Task: estimate the DFT (LDA) result for GaP (space group R-3m, rhombohedral).
Answer: energy relative to the zinc blende structure 125.2 meV/atom

Task: estimate the PBE+D3(BJ) result for rock-salt ZnO (space group Fm-3m, cubic).
Answer: energy relative to the zinc blende structure 13.12 meV/atom

Task: estimate the PET-OMAD-S (machine-learned potential) result for wurtzite CdS (space group P63mc).
Answer: energy relative to the zinc blende structure -1.22 meV/atom

Task: estimate the WC result for ZnSe (space group P63/mmc, hexagonal) (remark: doubtful: it includes the strain energy of another functional's geometry).
Answer: energy relative to the zinc blende structure 270.6 meV/atom